Crystal	Case	Functional	Remark	Fermi contact term of the ¹¹⁹Sn hyperfine interaction [MHz]	¹¹⁹Sn dipolar hyperfine coupling T (A∥ = a_iso + 2T) [MHz]
cassiterite (SnO2)	Nb(Sn)-Ga(Sn) associate, charge +1, spin 1/2, about Cs symmetry, nucleus: Sn with 6 O at 2.06 to 2.07 Å, 4.67 Å from the atom with the most spin	hybrid DFT (HSE06)	the isotropic part lacks core polarization	13.0	0.37